DFT results

## orthorhombic BeSiN2 (space group Pna21)
HSE06 results
calculated lowest direct bandgap: 6.66 eV
ρ_calc: 3.26 g cm⁻³
signed distance to the hull of all other phases (positive above): -140 meV atom⁻¹
measured: density 3.24 g/cm³ (298 K, X-ray)

## Nb2La5O12 (space group C2/m)
r2SCAN results
V/N: 15.6 Å3/atom